Simulation summary

Within DFT (r2SCAN), Ru diffusion along the coincidence interface of Cu(111) with β-Si3N4(0001) (matched at 9:1 surface cells, rotated by 0°, Si3N4 strained by -0.3% and -0.3%) (remark: this method missed its lab check; an idealized interface) is found to have an energy of substitutional Ru relative to the lowest-energy Ru configuration there of 0.00 eV, an energy of the Ru_Cu–v_Cu pair above the most favourable Ru configuration there of 0.69 eV and an energy difference between the Ru interstitial or interstitialcy and the most stable state of Ru there of 0.43 eV. Within RPBE, Ru grain-boundary diffusion in fcc Cu along the Σ5 (310)[001] symmetric tilt boundary (remark: the same calculation in r2SCAN missed its lab check) is found to have an energy of substitutional Ru relative to the lowest-energy Ru configuration there of 0.00 eV, an energy of the Ru_Cu–v_Cu pair above the most favourable Ru configuration there of 0.58 eV and an energy difference between the Ru interstitial or interstitialcy and the most stable state of Ru there of 0.30 eV.